Calculated properties

At the transition-state theory on RPBE-D3(0) on r2SCAN+rVV10 geometries level, one molecule of CO on a suspended monolayer h-BN membrane lacking one nitrogen atom and the three atoms bonded to it (all 6 pore-rim atoms replaced by oxygen) (remark: not checked against measurements; rough, by a factor of ten or more; no tunnelling) shows a log10 of the rate of crossing the barrier through the sheet in s⁻¹ (per opening, from the gas at 1 bar, 25 °C) of -12.2 and a log10 of the rate of crossing the barrier through the sheet in s⁻¹ (per opening, from the gas at 1 bar, 400 °C) of -2.7.
According to r2SCAN+rVV10, tetragonal P42/nmc Hf$_{0.5}$Zr$_{0.5}$O$_{2}$ with Si substituting 6.25% of the cations (polar-phase (111) in-plane lattice, ε$_{∥}$ = -1%, this phase in its lowest-energy epitaxial orientation, single quasirandom Hf$_{15}$Zr$_{15}$Si$_{2}$O$_{64}$ supercell) (remark: not checked against measurements; the tetragonal cell is distorted, and is tetragonal only on average) has a mean optical permittivity of 4.78.
According to RPBE + transition-state theory with r2SCAN vibrations, a native Al interstitial ($\mathrm{Al_{i}}$) in purple plague (Fm$\bar{3}$m, No. 225) (remark: the same calculation in r2SCAN missed its lab check on diffusion in compounds) has a log10 of the defect's own diffusion coefficient in cm²/s at 300 °C of -9.3.
At the HSE06 + Boltzmann transport with a constant mean free path level, MgPt5As (P4/mmm) (r2SCAN structure) (remark: not checked against measurements) shows a transverse orbital magnetoresistance Δρ/ρ (averaged over three axes, with field times mean free path at 100 T nm) of 1.2 %, a transverse orbital magnetoresistance Δρ/ρ (averaged over three axes, with field times mean free path at 1000 T nm) of 30 %, a longitudinal orbital magnetoresistance Δρ/ρ (averaged over three axes, with field times mean free path at 100 T nm) of 0.37 % and a longitudinal orbital magnetoresistance Δρ/ρ (averaged over three axes, with field times mean free path at 1000 T nm) of 11 %.
According to DFT (LDA), wurtzite AlN alloyed with Sc at 25% of the cation sites ((0001)-oriented film at -1% biaxial strain, single Al$_{36}$Sc$_{12}$N$_{48}$ special quasirandom structure, lowest unconstrained polarization-switching path found for 48 formula units) (remark: not checked against measurements) has a switching barrier of 83.5 meV per formula unit.
According to transition-state theory on r2SCAN+rVV10, WCl5 adsorbed on a full inhibitor layer of (dimethylamino)trimethylsilane (bound by SiMe3(NMe2) + H* → SiC3H9* + C2H7N; 2.8 per nm²) on amorphous SiO$_{2}$ surface with an OH density of 4.1 nm⁻² (1.45 nm² of surface per supercell) (remark: not checked against measurements; one patch of a glass that a learned potential made; the slab has a lower form; with estimated vibrations) has a log10 of the rate constant of molecular desorption in s⁻¹ (250 °C) of 12.5.
According to PBEsol on HSE06 geometries, an O vacancy with added H (charge -1; 1.1 Å into the Si from the interface; nearest its centre are H at 1.5 Å, Si at 1.6 Å and Si at 1.7 Å) in a stack of SiO2 on Si(001) (model 2) (remark: atoms' shifts narrowly missed their lab check; one small model of the interface; the passivant doesn't stay bonded at the defect) has an initial-state O 1s binding-energy shift caused by the defect (one atom 4.4 Å from the defect's centre) of -0.25 eV, an initial-state Si 2p binding-energy shift caused by the defect (one atom 4.5 Å from the defect's centre, the 3rd highest in value of 3 sorts there) of -1.93 eV, an initial-state Si 2p binding-energy shift caused by the defect (one atom 4.5 Å from the defect's centre, the 2nd highest in value of 3 sorts there) of -0.46 eV, an initial-state Si 2p binding-energy shift caused by the defect (one atom 4.5 Å from the defect's centre, the highest in value of 3 sorts there) of -0.27 eV and an initial-state O 1s binding-energy shift caused by the defect (one atom 4.9 Å from the defect's centre) of -0.30 eV.
According to r2SCAN+rVV10, monoclinic (P21/c) HfO2 with Si on 6.25% of the cation sites and uncompensated vacancies on 3.12% of the O sites (stress-free, one quasi-random Hf30Si2O62 cell) (remark: not checked against measurements) has a Hill bulk modulus of 209 GPa and a Hill shear modulus of 94 GPa.